First-principles data

Crystal & System & Functional & Remark & Log10 of the rate constant in cm³ molecule⁻¹ s⁻¹ (100 °C, high-pressure limit) & Log10 of the rate constant in cm³ molecule⁻¹ s⁻¹ (200 °C, high-pressure limit) & Log10 of the rate constant in cm³ molecule⁻¹ s⁻¹ (300 °C, high-pressure limit) & Log10 of the rate constant in cm³ molecule⁻¹ s⁻¹ (400 °C, high-pressure limit) \\
\hline
reaction AlF3(g) + SiH2Cl2(g) → Al(SiHCl2)F2(g) + HF(g) & - & transition-state theory with Eckart tunneling on PW6B95-D3(BJ)//ωB97X-D3(BJ) & not checked against measurements & -36.4 & -31.6 & -28.4 & -26.1 \\
gas-phase abstraction Cu(iPr-amd) + OH → Cu(CH3CH(CH2)NC(CH3)NCH(CH3)CH3) + H2O & iPr-amd: N,N'-diisopropylacetamidinate & transition-state theory with Eckart tunneling on PW6B95-D3(BJ)//ωB97X-D3(BJ) & not checked against measurements; in ωB97M-V at 300 °C it's limited by collisions, so only an upper bound; overstated, as the saddle lies below the reactants; the pair may be trapped as a complex & -9.3 & -9.2 & -9.2 & -9.1 \\